Calculated properties

| formula | symmetry | method | remark | B$_0$ [GPa] | experiment |
|---|---|---|---|---|---|
| AlAsO$_4$ | I4$_1$md, tetragonal | PET-OMat-S+D3(BJ) (machine-learned potential) | - | 209 | AlAsO4 (trigonal, P3121): bulk modulus = 36 GPa |
| Zn$_2$Pd$_3$PtSi$_4$ | C2, monoclinic | PBEsol | - | 140 | - |
| ordered Ba$_{0.5}$Sr$_{0.5}$LaAu$_4$ | Immm, orthorhombic | PBEsol | - | 65 | - |
| KNa$_2$As | Fm$\bar{3}$m, cubic | PET-OMat-S (machine-learned potential) | - | 20 | - |
| ScTiIr | P-62m | PET-OMAD-S (machine-learned potential) | - | 135 | - |
| Ti$_3$CN$_2$ | Immm, orthorhombic | PET-OMat-S (machine-learned potential) | - | 255 | - |
| ZrCoCuZn | F-43m | HSE06 | - | 123 | - |
| MgSc2Ga | P4/mmm | PBEsol | - | 67 | - |
| FrCsBr$_2$Cl$_2$ | P$\bar{1}$, triclinic | PET-MAD-S 1.6 (machine-learned potential) | - | 13 | - |
| TiSi$_3$O$_8$ | Pmmm, orthorhombic | PBEsol | - | 268 | - |
| NaSrCdBi | F$\bar{4}$3m, cubic | SevenNet-0 (machine-learned potential) | - | 25 | - |
| Ti$_2$Hf$_5$C$_7$ | R3m, rhombohedral | B3LYP | - | 159 | - |
| CaCo3B2 | P6/mmm | SevenNet-l3i5 (machine-learned potential) | - | 186 | - |
| CaYSn2 | Amm2 | PET-OMAD-S (machine-learned potential) | - | 53 | - |
| AuGaSe2 | P1 | rVV10 | - | 25 | - |
| MgVN$_2$ | R$\bar{3}$m, rhombohedral | MACE-MPA-0 (machine-learned potential) | - | 171 | - |
| Ta3CrMo2 | P4/mmm | PET-OMat-S (machine-learned potential) | - | 218 | - |
| Co$_6$In$_2$CN | Fm$\bar{3}$m, cubic | PBEsol | - | 228 | - |
| ZnInGe$_3$ | Cm, monoclinic | r²SCAN | - | 61 | - |
| Ta$_2$NbRh | P4/mmm, tetragonal | PET-OMat-S (machine-learned potential) | - | 206 | - |
| SrAc$_2$S$_2$H$_4$ | I4/mmm, tetragonal | SOGGA | - | 63 | - |
| Ti$_3$HfCN$_3$ | P4/mmm, tetragonal | SevenNet-l3i5 (machine-learned potential) | - | 267 | - |
| Be2Mg2STe3 | Pmm2 | PET-MAD-S 1.6 (machine-learned potential) | - | 48 | - |
| HfTaB$_4$ | Pmmm, orthorhombic | SevenNet-l3i5 (machine-learned potential) | - | 274 | - |
| K$_2$AuBr$_4$ | P4/mmm, tetragonal | optB88-vdW | - | 15 | - |
| SrCa$_2$S$_3$ | P$\bar{3}$m1, trigonal | PBEsol | - | 59 | - |
| ZrTiNbN$_3$ | P3m1, trigonal | MACE-MPA-0 (machine-learned potential) | - | 269 | - |
| SrEuPt$_2$Ge$_6$ | Amm2, orthorhombic | PET-OMat-S (machine-learned potential) | - | 81 | - |
| LaZrCo$_2$ | P4/mmm, tetragonal | PBEsol | - | 113 | - |
| ordered Ga$_{0.375}$Al$_{0.625}$ | Cmmm, orthorhombic | HSE06 | doubtful: it relaxed to a cell whose proportions differ from the given one's by over 8% | 68 | - |
| B$_2$CS | I$\bar{4}$2d, tetragonal | PET-OMat-S (machine-learned potential) | - | 216 | - |
| ordered Cd$_{0.25}$Zn$_{0.75}$Se$_{0.25}$Te$_{0.75}$ | R3m, rhombohedral | PET-OMAD-S (machine-learned potential) | - | 49 | - |